## alpha-Ca3Al2N4(001), terminated by N over Ca
r2SCAN results
specific surface energy: 1.50 J m-2

## EuZnSi(10-10) (P63/mmc, No. 194), terminated by half a layer of Eu over ZnSi
r2SCAN results
magnetization integrated within the sphere around each topmost Eu atom: 6.82 Bohr magnetons

## BaGe0.125Si0.875O3 (P212121, No. 19), random solid solution
r2SCAN results
avg. NN spacing (Si–O): 1.63 Å
avg. NN spacing (Ge–O): 1.76 Å

## ScZrN2 (P4/mmm), (001) surface, ending in ZrN over ScN
r2SCAN results
WF: 1.84 eV

## rocksalt YN, migration of the Y interstitial, ion charge: 3, path: the easiest
HSE06 on a learned potential's paths results
migration energy barrier: 1.24 eV

## Mn0.833Ni2.167V2O8 (Cmce, No. 64), random solid solution
r2SCAN+U results
E_f: -2.00 eV atom⁻¹

## Bi7Nb3O18 (P1, No. 1), point defect V_O, site 1a: 0.31 0.47 0.93
r2SCAN with HSE06 band edges results
remark: further charges may be stable
ZPL energy for hole capture by the 0 charge state: 2.53 eV
reorganisation energy λ for hole capture by a centre of charge 0: 0.69 eV
average phonon energy ⟨ħω⟩ for hole trapping at a defect of charge 0: 44 meV
lower limit of the Huang-Rhys parameter for hole capture at q = 0: 15.5
classical barrier for nonradiative hole capture in charge state 0: 1.23 eV
free-to-bound emission peak (radiative hole capture, initial q = 0): 1.84 eV

## ferroelectric LiTaO3, point defect Ta_Li
r2SCAN with HSE06 band edges results
remark: further charges may be stable
number of unpaired electrons in the +4 charge state: 0.00
number of unpaired electrons in the +3 charge state: 1
number of unpaired electrons in the +2 charge state: 0.00

## niningerite (MgS), vanadium dopant on a Mg site
r2SCAN with HSE06 band edges results
transition level ε(+2/+1) measured from the VBM: 0.41 eV
transition level ε(+2/+1) measured down from the CBM: 3.39 eV
transition level ε(+1/0) measured from the VBM: 1.45 eV
transition level ε(+1/0) measured down from the CBM: 2.35 eV

## GaAs, migration of the Zr interstitial, +2 charge state, unpaired electrons: 2
RPA+ on HSE06's orbitals results
remark: The search reached its limit of time before it had tried every likely hop, so a lower path is likelier than usual; If the spin changes on the way, to 0 unpaired electrons, the barrier in r2SCAN could be as low as 1.20 eV; If the spin changes on the way, to 0 unpaired electrons, the barrier in HSE06 could be as low as 1.32 eV
three-dimensional diffusion barrier: 1.91 eV

## ilmenite-type LiNbO3(10-17), terminated by O over half a layer of Li, O and Nb2O2
r2SCAN results
perpendicular relaxation of the outermost oxygen atoms away from the slab's central plane: -0.08 Å

## P2O5 (Fdd2), (110) surface, ending in O over O and P
r2SCAN results
theoretical E_gap at the surface: 4.62 eV

## CaCuAs(0001) (P63/mmc, No. 194), terminated by half a layer of Ca over CuAs, from the bulk band edges
r2SCAN results
remark: The ionisation energy lies outside the usual range, so it may be wrong
electron affinity χ: 1.37 eV

## Co2Fe0.5Ti0.5Ga (Fm-3m), random alloy
r2SCAN results
atomic volume: 11.8 Å³ per atom

## perovskite NaUO3(001), terminated by 2 O over O
r2SCAN+U results
theoretical E_gap at the surface: 2.08 eV

## MgCdGe2As4 (I-4, No. 82), point defect Al_Ge, 2b position, fractional coordinates 0, 0, 0.5
HSE06 results
transition level ε(0/-1) measured from the VBM: 0.02 eV
transition level ε(0/-1) measured down from the CBM: 1.09 eV

## simmonsite Na2LiAlF6(001), terminated by F over 2 Na, from the bulk band edges
r2SCAN results
valence band maximum below the vacuum level: 8.01 eV

## Ca2SiO3(OH)2 (Pbca), (010) surface, ending in CaO2 over CaO, from the bulk band edges
HSE06 results
electron affinity χ: 0.48 eV

## monoclinic BaSi2O5, point defect V_Ba, 8f (0.16, 0.45, 0.44)
r2SCAN with HSE06 band edges results
remark: further charges may be stable
ZPL of the conduction-band-to-defect transition (initial charge state -1): 4.08 eV
relaxation energy for electron capture in charge state -1: 1.47 eV
⟨ħω⟩ (e⁻ capture, initial q = -1): 83 meV
classical nonradiative multiphonon (NMP) barrier for electron capture in charge state -1: 1.16 eV
peak emission energy Eem for electron capture at charge -1 (if radiative): 2.61 eV
emission FWHM at 300 K for electron capture in charge state -1: 0.86 eV

## bixbyite In2O3 (Ia-3), Mg on In's site next to Si on In's site
HSE06 results
binding energy of the complex (positive if bound) for Mg_In[0] + Si_In[+1] ⇌ (Mg_In-Si_In)[+1]: 0.67 eV
binding energy of the complex (positive if bound) for Mg_In[-1] + Si_In[+1] ⇌ (Mg_In-Si_In)[0]: 0.45 eV

## Ag2Al2Se3S (C2), (001) surface, ending in Se over Al, from the bulk band edges
HSE06 results
valence band maximum below the vacuum level: 6.54 eV

## Bi0.25Nb1.75O5 (C2/c, No. 15), random solid solution
r2SCAN results
ΔH_mix: 2.0 meV atom⁻¹
regular solution parameter Ω: 0.064 eV per shared site
density ρ: 5.72 g/cc
V/V_Vegard − 1: 0.0 %

## C1b MnNiSb
r2SCAN results
Mn spin moment magnitude (with SOC): 3.88 Bohr magnetons
Ni spin moment magnitude (with SOC): 0.18 Bohr magnetons
total ms (with SOC): 4.06 μB per formula unit

## BaPdSi (P213), (100) surface, ending in Si over Ba
r2SCAN results
perpendicular relaxation of the outermost silicon atoms away from the slab's central plane: -0.12 Å